* zincite (ZnO), Co substitutional on Zn, total magnetization (μB): 4 for q = +1, 3 for q = 0: HISS (remark: this method missed its lab check) (0/1+) donor level above the valence band 1.23 eV, (0/1+) donor level below the conduction band 2.23 eV
* β-Ga2O3, Be substitutional on Ga paired with a Be substitutional on Ga, charge -1, spin 1/2, on the Ga site with 4 O at a mean 1.84 Å and the Ga site with 4 O at a mean 1.84 Å, about Cs symmetry, nucleus: Ga with 6 O at 1.92 to 2.12 Å, 2.12 Å from the atom with the most spin: HSE06 (remark: the sign means little, as η is near 1) nuclear quadrupole coupling constant (NQCC) of gallium-69 17.3 MHz, asymmetry of the EFG tensor 0.90
* V_O defect in the interface region of a-SiO2 on a-InGaZnO4, 0.8 Å into the amorphous InGaZnO4 from interface 1, total charge +2, reaction: among the atoms of H in the O vacancy + H on a nearby anion, a step that breaks Zn-O, Zn-O, O-H and Si-H and forms Ga-O, Zn-O, Zn-O, O-H and Si-H: HSE06 + transition-state theory with a kT/h prefactor (remark: one path at one site in one model; a more direct path may be much lower; may include a change elsewhere in the stack; only one step of a longer route, starting from an intermediate; the reactants have a lower arrangement; not checked against measurements) log10(k_forward [s⁻¹]), ZPE included, at 125 °C 1.5, log10(k_forward [s⁻¹]), ZPE included, at 400 °C 6.4
* CuI (F-43m), in shear on (111) along [1-10], other stresses relaxed: r²SCAN change in volume when sheared to 42% strain -4.2 %, change in volume when sheared to 43.8% strain -4.5 %
* bixbyite In2O3 (Ia-3, #206), F at an interstitial site paired with a Zn substitutional on In, ground-state structure at each charge state q: r²SCAN (remark: the pair may not be bound; not checked against measurements) P_min (q = -2, E_F at VBM), lowest principal value of the elastic dipole tensor P_ij (P > 0 for expansion) 1.0 eV, second-largest principal value of the elastic dipole tensor P_ij at q = -2 with the Fermi level at the valence band edge (positive sign for expansion) 4.2 eV, largest elastic dipole eigenvalue at charge -2, Fermi energy at the valence-band maximum (positive if the lattice expands) 5.5 eV
* amorphous gallium zinc oxide with an atomic Ga:Zn ratio of 2:1, O atom (bonded to 2 Ga and 1 Zn at 1.81 to 2.03 Å), no defects, quench #7: HSE06 on r²SCAN geometries (remark: such values missed their lab check; a learned potential made the glass) ¹⁷O NMR quadrupolar coupling parameter C_Q -4.59 MHz
* Nb-doped Mo(100) (one substitutional Nb in the topmost layer): RPBE on rescaled rev-vdW-DF2 geometries (remark: the same calculation in rev-vdW-DF2 missed its lab check on pure metals; a whole plane shifted sideways, so it may depend on the slab's size) formation energy of substitutional Nb on the Mo site (referenced to the elemental solids) -0.47 eV, E_seg (vs. equivalent site 4.6 Å deep, negative when this site is preferred) -0.26 eV
* gaseous AlMe(iBu), name: isobutyl(methyl)aluminium: binary-encounter-Bethe (BEB) theory on Hartree-Fock orbitals with an ωB97M-V threshold (remark: this method missed its lab check) maximum total EI cross section 17.4 Å²
* monoclinic HfO2 (P21/c), Sn on Hf's site next to interstitial H, net spin 1 μB at charge 0 and 0 μB at charge -1, in a metastable form at charge -1: r²SCAN (remark: one charge is never the lowest (negative U); such barriers missed their lab check, and real ones can be far lower) classical e⁻ capture barrier (CCD curve crossing, q_initial = 0) 0.02 eV, electron capture barrier from Marcus theory (initial charge state 0) 0.01 eV
* Al2O3 on 4H-SiC(0001), C atom (bonded to 4 Si at 1.86 to 1.91 Å; 2.2 Å from the defect's centre; 3.9 Å into the 4H-SiC from the interface at the Si face (0001) of 4H-SiC) at interstitial H (charge -1; 5.2 Å into the 4H-SiC from the interface at the Si face (0001) of 4H-SiC) in a stack: HSE06 ΔSCF (remark: atoms' shifts narrowly missed their lab check; one small model of the interface) ΔE_B(C 1s) relative to the mean E_B inside the 4H-SiC without the defect -0.60 eV
* tetragonal SrTiO3, Ag substitutional on Ti, total magnetization (μB): 1 for q = 0, 2 for q = -1: HISS (remark: one charge is never the lowest (negative U); the carrier changes its orbital on the way; depends on the cell's size; may include a distortion of the host itself; such barriers missed their lab check, and real ones can be far lower) classical e⁻ capture barrier (CCD curve crossing, q_initial = 0) 0.47 eV, electron capture barrier from Marcus theory (initial charge state 0) 0.61 eV, hole capture barrier from Marcus theory (initial charge state -1) 0.00 eV
* monolayer MoS2, one impact of a neutral 50 eV Ar atom, incident axis tilted 55° from the surface normal, two top-layer S atoms 1.18 and 1.53 Å off axis, slab T = 0 K, depth from the top host atom (+ below, − above): r²SCAN molecular dynamics (remark: one trajectory, not a mean) change in potential energy ΔU at t = 0.8 fs -0.02 eV, change in potential energy ΔU at t = 5 fs 0.01 eV, change in potential energy ΔU at t = 9.2 fs 0.09 eV, change in potential energy ΔU at t = 13.4 fs 0.30 eV, change in potential energy ΔU at t = 17.6 fs 1.36 eV, change in potential energy ΔU at t = 21.9 fs 5.33 eV
* wurtzite AlN, Y substitutional on Al paired with a Mg substitutional on Al, charge +1, spin 1, about C1 symmetry, nucleus: Al with 4 N at 1.86 to 1.94 Å, 4.69 Å from the atom with the most spin: HSE06 (remark: the isotropic part lacks core polarization) ²⁷Al principal hyperfine constant A_ii (smallest in magnitude) -11.1 MHz, intermediate-magnitude principal component of A(²⁷Al) -13.8 MHz, principal ²⁷Al hyperfine coupling of largest magnitude -14.0 MHz
* CoSi2 (Fm-3m, #225), fluorite structure, (111)[1-10] shear, other stress components relaxed: r²SCAN interatomic distance of the Si-Si neighbours stretched most by the load at 0% strain in shear 2.656 Å, interatomic distance of the Si-Si neighbours stretched most by the load at 1.4% strain in shear 2.681 Å, interatomic distance of the Si-Si neighbours stretched most by the load at 3.5% strain in shear 2.723 Å, interatomic distance of the Si-Si neighbours stretched most by the load at 7% strain in shear 2.803 Å, interatomic distance of the Si-Si neighbours stretched most by the load at 10.5% strain in shear 2.905 Å
* cubic (zinc-blende) ZnS(110) with H2S adsorbed two-thirds molecularly and one-third dissociatively as SH and H, at one molecule per surface Zn site, band of the symmetric C-H stretch of CH3 bonded to Si (3 modes per cell) at the reacting site after the step S-H* + SiMe3(NMe2) → S-SiMe3* + HNMe2, slab model with a cell area of 1.2 nm²: rev-vdW-DF2 (remark: not checked against measurements; the product may have lower forms) infrared intensity per cell for polarization perpendicular to the surface 8.5 km/mol
* ZnTe (F-43m, #216), N substitutional on Te, charge -1, Td symmetry, local vibrational mode: the 2nd highest of 2, mostly of atoms other than the defect's N: RPBE at r²SCAN's lattice harmonic frequency calculated in the 64-atom host supercell with one k-point 229 cm-1
* rhombohedral LaAlO3, N substitutional on O paired with a N substitutional on O, charge 0, C1 symmetry, local vibrational mode: the only one found about its light atoms: HSE06 at r²SCAN's lattice (remark: its lab check passed, but had no case like this) vibrational frequency in the harmonic approximation 827 cm-1
* Ti substituting for Al at the coincidence interface of Al3Sc(111) with N-terminated TiN(111), most stable site, one solute atom per 0.87 nm², matched at 1:4 surface cells, rotated by 0°, TiN strained by -3.4% and -3.4%: r²SCAN (remark: an idealized interface, with no sites tried inside the TiN) smallest Ti-N spacing around the Ti solute 2.01 Å, on-site moment of the Ti solute by Hirshfeld population analysis 0.00 Bohr magnetons, Voronoi cell volume of the Ti solute 12.9 Å^3
* interstitial La in amorphous La2Si2O7, energetically preferred site of each cell, arithmetic mean over cells: HSE06 on r²SCAN geometries (remark: not checked against measurements; a learned potential made the glass) (1+/3+) transition level above the valence band 4.38 eV
* amorphous 1:4:1 indium-gallium-zinc oxide, O atom (neighbours Ga at 1.85 Å (which has 4 O), Ga at 1.86 Å (4 O), Ga at 1.97 Å (5 O)), defect-free, melt-quenched sample 2, broadened by 1 eV, energy scale aligned to the experimental peak of ZnO: r²SCAN with half a core hole (remark: not checked against measurements; a learned potential made the glass) O K-edge XAS peak cross-section (1st of 3 peaks) 1.38 Mb, O K-edge absorption cross section at the 2nd of 3 peaks 0.89 Mb, σ_abs at the 3rd of 3 O K-edge peaks 0.96 Mb
* alpha-Al2O3, Cl substitutional on O, total magnetization (μB): 1 for q = 0, 0 for q = -1: DD-r²SCAN + one-dimensional multiphonon theory with HSE06 coupling (remark: one charge is never the lowest (negative U); near or past the s-wave limit, so it only shows fast capture; such values missed their lab check badly, and real capture can be far faster) σ_n (direct multiphonon, 300 K, q = 0) 2.4e-13 cm²
* interstitial O near the interface of amorphous Al2O3 on amorphous SiO2, 0.7 Å into the amorphous SiO2 from interface 2, bonded to 1 Al + 1 Si at charge +1, bonded to 1 Al + 1 Si at charge -2: HSE06 (remark: one site in one model; shallow levels aren't counted; the defect moves or rebonds away from this site; its depth differs with its charge) stable charge state at the VBM of amorphous Al2O3 1 e, most stable charge state when E_F lies at the CBM of a-Al2O3 -2 e
* elementary step cyclo[C(CH3)(SiH)CHCHCHCH]* → cyclo[C(CH3)(Si)CHCHCHCH]* + H* on ZrSi2(021) with Si termination (lattice setting c < a < b): rev-vdW-DF2 d_TS(Si-H), breaking bond 2.09 Å, modulus of the imaginary harmonic frequency of the transition structure on a rigid slab 741 cm-1, net atomic Bader charges summed over the adsorbate in the transition state -0.43 e, ΔZPE‡ (forward) -0.07 eV
* amorphous In-Ga-Zn oxide (In:Ga:Zn = 1:3:2), Zn atom (bonded to 5 O; 3.82 Å from the defect) at an O vacancy holding one H (charge -1; as H on metal; the missing O was bonded to 2 Ga and 1 Zn; nearest metals Ga at 1.5 Å, Ga at 1.6 Å, Zn at 2.0 Å, Ga at 3.5 Å and Zn at 3.5 Å): r²SCAN (remark: such values missed their lab check; a learned potential made the glass; metals trap two of the electrons, and in HSE06 such forms are almost never as stable as charge +1) ⁶⁷Zn NQCC (C_Q) -19.5 MHz, asymmetry η_Q of the quadrupole coupling tensor 0.78
* hydroxylated rutile SnO2(110), with 4.7 terminal OH and 4.7 bridging OH per nm², reaction O-H* + O-GaEt2* → (O)2GaEt* + C2H6 (later ligand exchange; following O-H* + GaEt3 → O-GaEt2* + C2H6; the grafted Ga is bonded to one O and one OH of the surface), 1.29 nm² cell: transition-state theory on RPBE//r²SCAN+rVV10 (remark: r2SCAN+rVV10 missed its lab check on barriers; a lower path may exist; other bonds change too; sensitive to the slab's thickness) log10[k(100 °C)/s⁻¹] -0.9, log10[k(200 °C)/s⁻¹] 1.9, log10[k(300 °C)/s⁻¹] 3.7, log10[k(400 °C)/s⁻¹] 4.9
* solid Mg2(hmds)2(C4H9)2 (C4H9 has SMILES [CH2-]CCC), molecular crystal, SG C2/c, 2 f.u./primitive cell: rev-vdW-DF2 average magnesium–carbon bond length 2.124 Å, average magnesium–nitrogen bond length 2.114 Å, mean bridged Mg···Mg interatomic distance 2.914 Å, closest approach of hydrogen atoms in different molecules 2.20 Å, shortest intermolecular d(C···H) 2.91 Å, shortest intermolecular d(Si···H) 3.47 Å
* reaction Ru(cymene)(tmm)* → Ru(cyclo[C(C(CH3)2)CHCHC(CH3)CHCH])(tmm)* + H* on Ru(0001) precovered with 5.0 O per nm², 1.59 nm² cell, cymene: p-cymene, tmm: trimethylenemethane: RPBE//rev-vdW-DF2 change in apparent activation energy relative to the clean surface, both measured from the gas phase 0.74 eV
* diffusion of the pair of substitutional C and a vacancy on Si sites along the (110) twin boundary in MnP-type NiSi: RPBE (remark: not checked against measurements) diffusion barrier along [001] 1.32 eV, diffusion barrier along [1-10] 1.32 eV, lowest-direction migration energy relative to bulk 0.56 eV, migration barrier in the easiest direction minus the bulk's, plus the segregation energy -0.97 eV
* Mo3Si (Pm-3n, #223), Zr substitutional on Mo, Δμ_i ≤ 0 and vacancy E_f ≥ 0 as the only bounds on the rich limits, no limits from other compounds: PBEsol on r²SCAN geometries (remark: not checked against measurements) defect formation energy of dissolved Zr, Mo-rich chemical potentials, bulk Zr reference -0.11 eV, defect formation energy of dissolved Zr, Si-rich chemical potentials, bulk Zr reference -0.60 eV
* Zr(NEtMe)4 adsorbed on β-Si3N4(0001) with 6.0 OH and 6.0 NH per nm², coverage 0.67 per nm², intact: HSE06-D3//r²SCAN+rVV10 (remark: not checked against measurements; the surface is metastable, as it has a lower form; at best metastable, as a reacted form is lower in r2SCAN+rVV10) electronic adsorption energy ΔE_ads, exothermic negative -1.01 eV
* the gas-phase ion-pair formation e⁻ + MgCp(NHtBu) → MgCp⁻ + NHtBu⁺ (rearranged) + e⁻: B2GP-PLYP-D3(BJ)//ωB97X-D3(BJ) (remark: not checked against measurements) minimum energy thermochemically required for the reaction at 0 K 7.30 eV
* bare Pt(111), ordered monolayer of the phosphonic acid C7H9O3P (R-PO(OH)2 → RPO3H* + ½ H2, R = benzyl): BEEF-vdW on rev-vdW-DF2 geometries (remark: not checked against measurements; a small difference, which magnifies errors; at one density or more, includes a rearrangement of the surface) energy change per molecule added on taking the packing density from 3.75 to 4.28 per nm² (negative if energy is released) 1.2 eV